First-principles data

DFT (PBE) predicts that Fe incorporated on the Al sublattice in AlIn2PAs2 (space group Cm, No. 8) (16.7% Fe doping) has a net spin magnetic moment per cell of 5 μB and a highest spin magnetic moment among all atomic sites of 3.339 μB.
DFT (PBE) predicts that the neutral Pt self-interstitial in Al3Pt2 (space group P-3m1, No. 164) (supercell size: 30 atoms) (remark: doubtful) has a DOS within ~0.4 eV of EF of 0.201 states/eV per atom.
DFT (LDA) gives Bi incorporated on the Ge sublattice in GeSiO4 (space group I4_1md, No. 109) (1 out of 6) (remark: doubtful) a substitution energy of 5.7 eV.
DFT (PBE) gives InAl2ScN4 (space group Cm, No. 8) a V/N of 10 Å³/atom.
MACE-MPA-0 (machine-learned potential) predicts that InYSiGeO7 (space group P1, No. 1) has an arithmetic mean of the Voigt and Reuss shear moduli of 50.97 GPa, a Young's modulus (Voigt–Reuss–Hill average) of 134.8 GPa, a Γ-point frequency of the computational cell's topmost phonon branch of 938.0 1/cm and an energy relative to the composition-weighted average of YInSi2O7 and YInGe2O7 in their C2 forms of 5.153 meV per atom.
DFT (PBE) predicts that Al2CuAgO4 (space group P-6m2, No. 187) (remark: doubtful) has a reciprocal of the direction-averaged inverse hole effective mass of 7.389 m_0.
DFT (PBE) gives the (11-20) surface of alpha-LiAlO2 (space group R-3m) (5.7 Å film) an IP of 6.0 eV.
HSE06@PBE predicts that the (010) surface of Sn2GeSeTe2 (space group P21/m) (6.5 Å film) has a computed energy band gap of 0.9 eV.
DFT (PBEsol) predicts that Cu2Co3 (space group C2/m, No. 12) has a DOS within ~0.2 eV of EF of 1.048 states/eV per atom, a spin polarization near the Fermi level of -68.72 % and a highest spin magnetic moment among all atomic sites of 1.570 μB.
DFT (PBE) gives N incorporated on the O sublattice (next to 1 Ta) in TaScBa2O6 (space group P4/mmm, No. 123) (1 out of 24) a substitution energy of 5.4 eV.
DFT (r2SCAN) gives C54 TiGe2 (space group Fddd) a DOS within ~0.4 eV of EF of 0.365 states/eV per atom.
DFT (r2SCAN) predicts that a neutral Al vacancy (site 2 of 5) in Ti3Co4Al5 (space group Pm) (24-atom cell) has a DOS within ~0.4 eV of EF of 0.650 states/eV per atom.